amorphous InGaZnO4 of low density (5.24 g/cm³), Zn atom (bonded to 4 O; 2.74 Å from the defect) at interstitial H (charge +1; as a hydroxyl; nearest metals Zn at 2.4 Å, Zn at 2.4 Å, Zn at 2.7 Å, In at 2.8 Å and Ga at 2.9 Å)
functional: LAK on r2SCAN geometries
remark: such values missed their lab check; a learned potential made the glass; includes a lasting rearrangement of the glass
quadrupole coupling C_Q of ⁶⁷Zn: -22.5 MHz

amorphous In-Zn oxide (In:Zn = 2:1), Zn atom (bonded to 4 O at 1.90 to 2.00 Å), defect-free, quenched sample 3
functional: r2SCAN
remark: such values missed their lab check; a learned potential made the glass
quadrupole coupling C_Q of ⁶⁷Zn: 21.6 MHz
field-gradient asymmetry η: 0.81

non-crystalline In–Ga–Zn oxide with [In]:[Ga]:[Zn] = 2:1:3, Zn atom (bonded to 5 O; 3.18 Å from the defect) at an O vacancy holding one H (charge +1; as H on metal; the missing O was bonded to 2 In and 1 Ga; nearest metals In at 2.1 Å, In at 2.3 Å, Ga at 2.7 Å, Zn at 3.0 Å and Ga at 3.2 Å)
functional: r2SCAN
remark: such values missed their lab check; a learned potential made the glass; includes a lasting rearrangement of the glass
quadrupole coupling C_Q of ⁶⁷Zn: 25.0 MHz
field-gradient asymmetry η: 0.82

non-crystalline Ga-Zn oxide of metal composition Ga:Zn = 1:5, Zn atom (bonded to 4 O; 2.99 Å from the defect) at an O vacancy holding one H (charge +1; as H on metal; the missing O was bonded to 2 Ga and 1 Zn; nearest metals Ga at 1.7 Å, Zn at 2.0 Å, Ga at 2.9 Å, Zn at 3.1 Å and Ga at 3.4 Å)
functional: HSE06 on r2SCAN geometries
remark: such values missed their lab check; a learned potential made the glass
quadrupole coupling C_Q of ⁶⁷Zn: 47.4 MHz

non-crystalline In-Zn oxide of metal composition In:Zn = 1:2, Zn atom (bonded to 4 O; 3.53 Å from the defect) at interstitial H (charge -1; as a hydroxyl; nearest metals Zn at 2.4 Å, Zn at 2.5 Å, Zn at 2.5 Å, Zn at 2.5 Å and In at 3.1 Å)
functional: LAK on r2SCAN geometries
remark: such values missed their lab check; a learned potential made the glass; it may ionize in a larger cell; metals trap two of the electrons, and in HSE06 such forms are almost never as stable as charge +1; includes a lasting rearrangement of the glass
quadrupole coupling C_Q of ⁶⁷Zn: 25.1 MHz

non-crystalline Ga-Zn oxide of metal composition Ga:Zn = 1:1, Zn atom (bonded to 4 O; 3.89 Å from the defect) at an O vacancy holding one H (charge +1; as H on metal; the missing O was bonded to 1 Ga and 3 Zn; nearest metals Zn at 1.7 Å, Zn at 2.0 Å, Ga at 2.1 Å, Zn at 2.9 Å and Ga at 3.4 Å)
functional: LAK on r2SCAN geometries
remark: such values missed their lab check; a learned potential made the glass
quadrupole coupling C_Q of ⁶⁷Zn: 24.2 MHz

non-crystalline In–Ga–Zn oxide with [In]:[Ga]:[Zn] = 5:1:6, Zn atom (bonded to 4 O at 1.92 to 2.10 Å), non-defective cell, melt-quench realization 5
functional: HSE06 on r2SCAN geometries
remark: such values missed their lab check; a learned potential made the glass
quadrupole coupling C_Q of ⁶⁷Zn: -25.8 MHz

non-crystalline In–Ga–Zn oxide with [In]:[Ga]:[Zn] = 3:2:1, Zn atom (neighbours O at 1.95, 1.98, 2.16 and 2.28 Å; H at 1.77 Å; nearest metal In at 3.10 Å; 1.77 Å from the defect) at interstitial H (charge -1; as H on metal; nearest metals Zn at 1.8 Å, In at 1.8 Å, In at 2.7 Å, Zn at 3.3 Å and Zn at 3.3 Å)
functional: HSE06 on r2SCAN geometries
remark: such values missed their lab check; a learned potential made the glass; usually not the lowest form at this charge
quadrupole coupling C_Q of ⁶⁷Zn: -26.3 MHz
field-gradient asymmetry η: 0.51

non-crystalline In–Ga–Zn oxide with [In]:[Ga]:[Zn] = 2:1:2, Zn atom (bonded to 4 O at 1.89 to 2.06 Å), non-defective cell, melt-quench realization 5
functional: HSE06 on r2SCAN geometries
remark: such values missed their lab check; a learned potential made the glass
quadrupole coupling C_Q of ⁶⁷Zn: -25.7 MHz

non-crystalline Ga-Zn oxide of metal composition Ga:Zn = 1:2, Zn atom (bonded to 4 O; 2.85 Å from the defect) at interstitial H (charge -1; as H on metal; nearest metals Zn at 1.6 Å, Zn at 1.7 Å, Ga at 2.5 Å, Zn at 2.9 Å and Zn at 2.9 Å)
functional: HSE06 on r2SCAN geometries
remark: such values missed their lab check; a learned potential made the glass; usually not the lowest form at this charge; includes a lasting rearrangement of the glass
quadrupole coupling C_Q of ⁶⁷Zn: 24.7 MHz

non-crystalline In-Zn oxide of metal composition In:Zn = 1:5, Zn atom (bonded to 4 O at 1.91 to 2.03 Å) (the 3rd highest in coupling of 3 such), non-defective cell, melt-quench realization 4
functional: r2SCAN
remark: such values missed their lab check; a learned potential made the glass
quadrupole coupling C_Q of ⁶⁷Zn: -19.0 MHz
field-gradient asymmetry η: 0.88

non-crystalline In–Ga–Zn oxide with [In]:[Ga]:[Zn] = 1:3:6, Zn atom (bonded to 5 O; to 4 O without the defect; 3.98 Å from the defect) at interstitial H (charge -1; as a hydroxyl; nearest metals Zn at 2.6 Å, Zn at 2.6 Å, Zn at 2.6 Å, Ga at 2.7 Å and Zn at 2.7 Å)
functional: LAK on r2SCAN geometries
remark: such values missed their lab check; a learned potential made the glass; metals trap two of the electrons, and in HSE06 such forms are almost never as stable as charge +1; includes a lasting rearrangement of the glass; the sign means little, as η is near 1
quadrupole coupling C_Q of ⁶⁷Zn: -13.7 MHz

amorphous In-Ga-Zn oxide (In:Ga:Zn = 1:3:2), Zn atom (bonded to 4 O; 2.41 Å from the defect) at interstitial H (charge -1; as H on metal; nearest metals Ga at 1.6 Å, Zn at 2.3 Å, Zn at 2.4 Å, Ga at 2.7 Å and Zn at 3.1 Å)
functional: HSE06 on r2SCAN geometries
remark: such values missed their lab check; a learned potential made the glass; usually not the lowest form at this charge
quadrupole coupling C_Q of ⁶⁷Zn: -22.7 MHz

non-crystalline In–Ga–Zn oxide with [In]:[Ga]:[Zn] = 1:1:2, Zn atom (bonded to 4 O at 1.89 to 2.14 Å), non-defective cell, melt-quench realization 8
functional: HSE06 on r2SCAN geometries
remark: such values missed their lab check; a learned potential made the glass
quadrupole coupling C_Q of ⁶⁷Zn: 27.5 MHz

amorphous In-Zn oxide (In:Zn = 5:1), Zn atom (bonded to 4 O at 1.94 to 2.07 Å), defect-free, quenched sample 3
functional: r2SCAN
remark: such values missed their lab check; a learned potential made the glass
quadrupole coupling C_Q of ⁶⁷Zn: -14.0 MHz
field-gradient asymmetry η: 0.62

non-crystalline In–Ga–Zn oxide with [In]:[Ga]:[Zn] = 10:1:1, Zn atom (neighbours O at 2.02, 2.05, 2.07, 2.11 and 2.42 Å; H at 1.85 Å; nearest metal Ga at 2.82 Å; 1.85 Å from the defect) at interstitial H (charge -1; as H on metal; nearest metals Zn at 1.9 Å, Ga at 2.0 Å, In at 2.1 Å, In at 3.1 Å and In at 3.1 Å)
functional: r2SCAN
remark: such values missed their lab check; a learned potential made the glass; usually not the lowest form at this charge
quadrupole coupling C_Q of ⁶⁷Zn: 17.2 MHz
field-gradient asymmetry η: 0.68